Calculated properties

According to DFT (PBEsol), Cd2HgZnS4 (space group Pmm2) has a bulk modulus of 64 GPa.

According to PET-MAD-S 1.6 (machine-learned potential), BaPb3S4 (space group Cmmm) has a bulk modulus of 52 GPa.

According to SevenNet-l3i5 (machine-learned potential), LaPdMgGa2 (space group F222) (remark: doubtful: the cell is unstable against strain in DFT) has a bulk modulus of 72 GPa.

According to DFT (PBEsol), NaLaTe2 (space group R-3m) has a bulk modulus of 29 GPa.

At the HSE06+D3(BJ) level, H4SnP2F2 (space group C2/m) (remark: doubtful: the cell is unstable against strain in DFT) shows a bulk modulus of 21 GPa.

According to DFT (PBEsol), CaB2S4 (space group Cccm) has a bulk modulus of 53 GPa.

According to DFT (PBEsol), Ti2GaP (space group Cmcm) has a bulk modulus of 133 GPa.

According to HISS, La3Te2S (space group P-3m1) has a bulk modulus of 68 GPa.

At the DFT (PBEsol) level, InGaAl4N4P2 (space group Cm) shows a bulk modulus of 128 GPa.

According to DFT (PBEsol), Ir2NiAgAl4 (space group Cmmm) has a bulk modulus of 180 GPa.

At the DFT-LDA level, Zr3S3Se2Te (space group P3m1) shows a bulk modulus of 39 GPa.

According to PET-OMAD-S (machine-learned potential), ZrTi5N6 (space group P-3m1) has a bulk modulus of 265 GPa.

At the DFT (PBEsol) level, Sn4PbGeS2Te4 (space group Cm) shows a bulk modulus of 38 GPa.

At the PET-OMAD-S (machine-learned potential) level, ScAgZnAl (space group F-43m) shows a bulk modulus of 94 GPa.

At the DFT (PBEsol) level, Rb2Ga2SiGe (space group P-6m2) shows a bulk modulus of 33 GPa.

At the SevenNet-0 (machine-learned potential) level, Ta3Mo2 (space group R-3m) shows a bulk modulus of 230 GPa.